Pd3SeS5 (P3m1) by r2SCAN+D3(BJ) -> mean atomic volume 17.7 A^3/atom
BaCdO2 (P3121), on the lattice of BaZnO2 by BEEF-vdW -> calculated band gap E<sub>g</sub> 1.96 eV
MgAu5Al (P4/mmm) by PET-OMat-S (machine-learned potential) (remark: without LO-TO splitting) -> highest-frequency Γ mode without LO–TO splitting 288 cm^-1
HfRu<sub>2</sub>Ti (P4/mmm, no. 123) by HSE06 hybrid DFT -> formation enthalpy -0.97 eV per atom